Calculations on fluorite-type barium chloride (+1.5% uniaxial strain along [001]) with GW (G0W0 from PBE) yield a theoretical electronic band gap of 7.8 eV.